revTPSS predicts that YGa2 (space group P6/mmm) has a calculated density of 6.22 g cm⁻³ and a total DOS at the Fermi energy of 0.40 per eV per atom.

r2SCAN+rVV10 predicts that orthorhombic ordered Pd$_2$In$_{0.5}$Al$_{0.5}$ (space group Pmn2$_1$) has a calculated density of 10.25 g cm⁻³, an E$_{hull}$ (compound itself excluded from the hull) of 29 meV/atom, a cohesive energy of the solid of 4.70 eV/atom and a total DOS at the Fermi energy of 0.40 per eV per atom.

r2SCAN gives monoclinic N6 Sc2 Zr3 (space group C2/m) a calculated density of 5.26 g cm⁻³, an E$_{hull}$ (compound itself excluded from the hull) of 76 meV/atom and a cohesive energy of the solid of 6.76 eV/atom.

r2SCAN predicts that tetragonal F2 Li2 Mg5 N3 O5 Ti3 (space group P4/mmm) has a calculated density of 3.97 g cm⁻³, an E$_{hull}$ (compound itself excluded from the hull) of 47 meV/atom, a cohesive energy of the solid of 5.46 eV/atom and a total DOS at the Fermi energy of 0.12 per eV per atom.

r2SCAN+rVV10 gives monoclinic B2 O6 U1 (space group C2/c) a calculated density of 5.27 g cm⁻³, an E$_{hull}$ (compound itself excluded from the hull) of -12 meV/atom and a cohesive energy of the solid of 6.85 eV/atom. Experiment gives it a density of 5.1 g/cm³ (calculated from X-ray cell, X-ray diffraction).

r2SCAN+rVV10 gives CdAl2GeAs4 (space group I-4) a calculated density of 4.71 g cm⁻³ and a cohesive energy of the solid of 3.48 eV/atom.

r2SCAN+rVV10 predicts that CsCuHfSe3 (space group P21/m) has a calculated density of 6.27 g cm⁻³, an E$_{hull}$ (compound itself excluded from the hull) of 8 meV/atom and a cohesive energy of the solid of 4.59 eV/atom.

r2SCAN+rVV10 predicts that rhombohedral Ho1 O1 P1 Zn1 (space group R$\bar{3}$m) has a calculated density of 7.20 g cm⁻³ and an E$_{hull}$ (compound itself excluded from the hull) of -46 meV/atom.